Calculated properties

| crystal | space group | case | functional | remark | result |
|---|---|---|---|---|---|
| substrate-free (01-11) slab of 6 cation planes cut from hexagonal La2O3 (space group P-3m1) | - | indexed using lattice parameters 3.9, 3.9 and 6.1 Å, 2×1 simulation cell, 8 H2O per 55 Å² added to each of the two surfaces | r²SCAN+rVV10 | not checked against measurements | cation interlayer distance d_1,2, counted from the surface and averaged over the two sides of the slab 3.093 angstrom; cation interlayer distance d_2,3, counted from the surface and averaged over the two sides of the slab 3.031 angstrom; cation interlayer distance d_3,4, counted from the surface and averaged over the two sides of the slab 2.984 angstrom |
| amorphous SiO2 terminated with 2.1 OSiMe3 and 2.1 OH per nm² | - | C atom (in C11H20O2; bonded to 4 C; one of 2 alike) of reacted 2,2,6,6-tetramethyl-3,5-heptanedione (enol) (turned into C12H23O2 (with CH3 from the slab, on Si)), at a coverage of 0.69/nm² | HSE06 ΔSCF on r²SCAN+rVV10 geometries | its lab check passed, but had no case like this; one small patch, and a learned potential made the glass; the surface is metastable, as it has a lower form; other products may be lower | C 1s binding energy (referenced to the vacuum level of the adsorbate-free surface, calibrated to one measured line) 289.62 eV |
| bond scission of adsorbed CH3F that gives CH3* and F* on platinum (111) | - | - | optB88-vdW//rev-vdW-DF2 | not checked against measurements | reaction energy with each species adsorbed separately 0.08 eV |
| V-on-Si substitutional center near the interface of SiO2 with the polar basal planes of 4H-SiC | - | within the 4H-SiC layer, 1.3 Å from its C-polar (000-1) face adjoining SiO2 at interface 2, site bonded to 4 C | DFT-HSE06 | one site in one model; this method missed its lab check | isotropic 51V hyperfine splitting constant of the atom bearing the most spin density, in the -1 charge state -122.0 MHz |
| amorphous InGaZnO4 of low density (5.53 g/cm³) | - | O atom (bonded to 1 In, 1 Ga and 1 Zn; 2.85 Å from the defect) at an O vacancy with one H 2.6 Å away (charge -1; as H on metal; the missing O was bonded to 2 In and 1 Zn; the metals nearest to the vacant site are In at 1.5 Å, In at 1.9 Å, Zn at 3.3 Å, Zn at 3.4 Å and Zn at 3.5 Å) | DFT-r2SCAN | such values missed their lab check; a learned potential made the glass; the structure isn't a minimum in HSE06; metals trap two of the electrons, and in HSE06 such forms are almost never as stable as charge +1 | C_Q (e²qQ/h) of ¹⁷O 5.02 MHz; EFG asymmetry parameter η 0.43 |
| thermal ALD of NiAl on Al-terminated NiAl(100) from Ni(Me-amd)2, then Al(C2H5)3 | - | doses: 10 Pa for 2 s then 100 Pa for 10 s, with 5 s purges, Me-amd: N,N'-dimethylacetamidinate | a mean-field microkinetic model on optB88-vdW//rev-vdW-DF2 (worse than guessing on published processes) | this model missed its lab check; growth from the precursor alone may be false; the precursor already loosens a ligand as it lands; the model has no sink for the precursor's carbon, so any that stays limits growth; unlimited, CVD-like growth from an endless supply of gas, off the film's composition, with solid C favoured; the co-reactant alone keeps depositing its own metal; not yet steady | net growth per cycle (GPC) of Al at 200 °C 34 atoms/nm²; net growth per cycle (GPC) of Ni at 200 °C 57 atoms/nm² |
| gaseous TiCl(OEt) | - | name: chloro(ethoxo)titanium | G0W0@ωB97X-D3(BJ)//ωB97X-D3(BJ) | not checked against measurements | binding energy of occupied level 7 counted down from the HOMO, degenerate levels counted once 11.9 eV; binding energy of occupied level 8 counted down from the HOMO, degenerate levels counted once 13.8 eV; binding energy of occupied level 9 counted down from the HOMO, degenerate levels counted once 14.7 eV; binding energy of occupied level 10 counted down from the HOMO, degenerate levels counted once 16.1 eV; binding energy of occupied level 11 counted down from the HOMO, degenerate levels counted once 16.4 eV; binding energy of occupied level 12 counted down from the HOMO, degenerate levels counted once 20.5 eV |
| elementary step Al(C2H5)Cl2* → AlCl2* + C2H5* on RuAl(110) with mixed Al/Ru termination | - | - | harmonic transition-state theory on RPBE//rev-vdW-DF2 | - | log10 kf(200 °C) in s⁻¹ 8.9; log10 kf(300 °C) in s⁻¹ 9.6; log10 kf(400 °C) in s⁻¹ 10.1; log10(k_rev/s⁻¹) at 300 °C, per site at unit coverages 10.0; log10 of the reaction probability per incident gas molecule at 300 °C -0.1 |
| Cd1 Mg3 Te4 | P-43m | Cu_Mg, ordered phase of the alloy | DFT-HSE06 | spin-orbit coupling matters here, and is left out; less sure for a partly filled d or f shell; the host's gap may be too narrow; this method missed its lab check | (0/−1) charge transition level above the VBM 0.72 eV; (0/−1) charge transition level below the CBM 2.03 eV |
| surface reaction AlCl3* → AlCl2* + Cl* on aluminum-terminated D023-ZrAl3(110) | - | - | rev-vdW-DF2 | this method puts whole depositions too far uphill | reaction energy with each species adsorbed separately -0.02 eV |
| deprotonation of [Pd(C2H7NO)(H2O)2]²⁺ in water to give [Pd(C2H6NO)(H2O)2]⁺ and H⁺ | - | ligand, in any protonation state: ethanolamine | r²SCAN-D4/SMD//B3LYP-D4 with 12 explicit outer waters | the same calculation in ωB97M-V/SMD missed its lab check; the method's mean absolute error on like measurements is 2.6 log units | dissociation constant (pKa, 25 °C) -1.6 |
| alpha-alumina | R-3c | Hf_Al–Zn_Al complex, charge -1, spin 1/2, about C1 symmetry, nucleus: Al with 6 O at 1.81 to 2.00 Å, 3.27 Å from the atom with the most spin | DFT-HSE06 | the isotropic part lacks core polarization | principal ²⁷Al hyperfine coupling of smallest magnitude 12.2 MHz; aluminum-27 A-tensor principal value ranked second by magnitude 13.5 MHz; largest-magnitude principal value of the ²⁷Al hyperfine tensor 15.0 MHz |